Simulation summary

formula & case & functional & remark & result \\
\hline
amorphous multicomponent oxide with In, Ga and Zn cations in a mole ratio of 3:1:1 & O atom (neighbours In at 2.01 Å (which has 5 O), In at 2.07 Å (5 O), In at 2.08 Å (6 O); 2.83 Å from the defect) at an O vacancy (charge 0; the missing O was bonded to 3 In; nearest metals In at 1.7 Å, In at 1.8 Å, In at 2.2 Å, In at 3.2 Å and Ga at 3.6 Å) & HSE06 ΔSCF on r2SCAN geometries & not checked against measurements; a learned potential made the glass & ΔE$_B$(O 1s) with respect to the pristine-film O average -0.44 eV \\
SiMe3F adsorbed on α-quartz SiO2(0001) with 9.7 geminal silanols per nm² & not dissociated, surface concentration 0.70E14 cm-2 & ωB97M-V//r2SCAN+rVV10 & the same calculation in r2SCAN+rVV10 missed its lab check & adsorption energy (negative if bound) -0.49 eV \\
amorphous multicomponent oxide with In, Ga and Zn cations in a mole ratio of 2:1:3 & Zn atom (neighbours O at 1.90, 1.95 and 1.96 Å; nearest metal Ga at 2.88 Å; 1.91 Å from the defect) at an O vacancy (charge +1; the missing O was bonded to 1 Ga and 3 Zn; nearest metals Ga at 1.8 Å, Zn at 1.9 Å, Zn at 2.4 Å, Zn at 2.4 Å and Zn at 3.3 Å) & HSE06 on r2SCAN geometries & not checked against measurements; a learned potential made the glass; it may ionize in a larger cell; the isotropic part lacks core polarization; this form is never the stable one in HSE06 & contact hyperfine coupling to the Zn-67 nucleus 136 MHz; principal ⁶⁷Zn hyperfine coupling constant of smallest magnitude 127 MHz; ⁶⁷Zn HFC tensor principal value of intermediate magnitude 127 MHz; ⁶⁷Zn hyperfine coupling A$_{zz}$ (largest-magnitude principal value) 153 MHz \\
one Pd atom on free-standing pristine monolayer h-BN, at 4% biaxial tension & - & HSE06+rVV10 on r2SCAN+rVV10 geometries & the same calculation in r2SCAN+rVV10 missed its lab check & binding energy at the global-minimum site with respect to the free atom, positive if bound 1.17 eV; transition-state energy relative to the isolated atom, for passage through the sheet 5.05 eV \\